adsorbate-free Mo(110), surface Mo atom (bonded to 10 Mo, and to N and Si of the adsorbate; 0.1 Å above the adsorbate-free surface's top heavy atom) beside reacted SiMe2(NMe2)2 (split into C5H15N2Si (on Mo) and CH3 (on Mo)), areal coverage of 0.89 per square nanometer
functional: r²SCAN ΔSCF on r²SCAN+rVV10 geometries
remark: its lab check passed, but had no case like this; other products may be lower
core-level Mo 3d5/2 binding energy (from the Fermi level, calibrated to one measured line): 227.82 eV
core-level Mo 3d5/2 binding-energy shift (relative to the substrate's own line): -0.07 eV
initial-state part of the Mo 3d5/2 shift (relative to the substrate's own line): 0.02 eV
final-state (screening) part of the Mo 3d5/2 shift (relative to the substrate's own line): -0.09 eV